Simulation summary

Q: What does harmonic transition-state theory on rev-vdW-DF2 give for the reaction SiCH3* + H* → CH4* + Si* on Si-terminated C54-TiSi2(111) (remark: this method missed its lab check on barriers; the surface itself rearranges)?
A: The base-10 logarithm of the per-site reverse rate constant in s⁻¹ at 300 °C and unit coverages is -5.6.

Q: What does r2SCAN ΔSCF on r2SCAN+rVV10 geometries give for an O atom (in C2H8HfInO3; bonded to Hf and In; accepting an H bond from O) of the adsorbed product of the step Hf-O-H* + InMe3 → Hf-O-InMe2* + CH4 (earlier: HfCl4 binds at O-H and loses Cl as HCl, then H2O replaces the grafted group's Cl with OH, releasing HCl (three times)) on SiO2(101) (α-cristobalite, single SiOH: 4.9 nm⁻²) (surface coverage 0.61 nm⁻²) (remark: not checked against measurements; the product may have lower forms)?
A: The shift in O 1s core ionisation energy relative to oxygen attached to 2 H in H2O gas is -4.39 eV, the O 1s initial-state shift vs. O bound to 2 H in H2O(g) is -0.70 eV and the final-state contribution to the O 1s core-level shift relative to O bonded to 2 H in gas-phase H2O is -3.69 eV.